Simulation summary

| crystal | symmetry | case | method | remark | result | experiment |
|---|---|---|---|---|---|---|
| UFeAl | Amm2 | - | DFT-r2SCAN | - | ΔE_f -0.11 eV atom⁻¹ | UFeAl (P-62m): formation enthalpy = -74.1 kJ/mol (high-temperature calorimetry) |
| In₃GaBi₄ | P4̄3m | (310) facet | r2SCAN+rVV10 | - | specific surface energy 0.50 J m⁻² | - |
| chalcopyrite AuInTe₂ | - | (101) facet, slab: large | the study of adsorption in BEEF-vdW (on RPBE's structures) | - | σ_BEEF-vdW(ΔE_ads(H)) 0.10 eV; σ_BEEF-vdW(ΔE_ads(S)) 0.16 eV; spread of the difference between the H* and S* binding energies across the BEEF-vdW ensemble 0.15 eV | - |
| Ba6AgIn3 | Amm2 | - | r2SCAN+rVV10 | - | average surface energy γ_avg of the Wulff particle 0.54 J m⁻²; Wulff area ratio A_{hkl}/A_total for the dominant form 19 %; equilibrium morphology flatness 1.106; particle elongation (Gibbs–Wulff construction) 1.01; sphericity of the Wulff shape 0.97; ΔE_f (5 nm particle) -0.193 eV atom⁻¹ | - |
| CeIrGe | Pnma | (201) facet | DFT-r2SCAN | perhaps lowered by a distortion | specific surface energy 1.17 J m⁻² | - |
| LiCo2S4 | Fd-3m | - | DFT-r2SCAN | - | ρ 3.84 g/cm^3; energy above the convex hull of competing phases 71 meV/atom; crystal binding energy relative to isolated atoms 3.90 eV atom⁻¹; Fermi-level density of states 0.79 per eV per atom | - |
| Sc₆FeTe₂ | P6̄2m | - | DFT-r2SCAN | - | particle elongation (Gibbs–Wulff construction) 1.46; equilibrium morphology flatness 1; Wulff area ratio A_{hkl}/A_total for the dominant form 62 %; average surface energy γ_avg of the Wulff particle 0.93 J m⁻²; ΔE_f (5 nm particle) -0.485 eV atom⁻¹; sphericity of the Wulff shape 0.91 | - |
| Ta₇Nb₈IrC₁₆ | P1̄ | - | DFT-r2SCAN | - | compression modulus 312 GPa | - |
| LaLu₈Y₇O₁₆(O₂)₈ | Cm | - | DFT-r2SCAN | - | modulus of rigidity 65 GPa; modulus of elasticity in tension 172 GPa | - |
| TaNb6In | Pm-3 | - | DFT-r2SCAN | - | average formation energy E_f for a vacancy set 3.33 eV | - |
| Mn₇GaN | P4mm | (001) facet | DFT-r2SCAN | - | specific surface energy 1.26 J m⁻² | - |
| Gd₂Sn | P6₃/mmc | - | DFT-r2SCAN | - | modulus of rigidity 34 GPa; modulus of elasticity in tension 86 GPa | - |
| PdPt₂Sb₂ | R3̄m | - | r2SCAN+rVV10 | - | magnetic moment 0.00 μB per atom | - |
| ScRh₂F₉ | P321 | - | DFT-r2SCAN | - | compression modulus 46 GPa | - |
| palmierite-type Ba₃Nb₂O₈ | - | - | HSEsol | - | computed direct gap E_g^dir 6.23 eV; ρ 5.49 g/cm^3; energy above the convex hull of competing phases 46 meV/atom | - |
| Cu₂ZnSiTeS₃ | P1 | - | the study of doping limits (r2SCAN+rVV10, against HSE06's band edges) | - | lowest Fermi level attainable by p-type doping, referenced to the VBM 0.33 eV; n-type dopability limit below the conduction-band minimum (CBM) 1.32 eV; lower of the n-type and p-type doping limits 0.33 eV | - |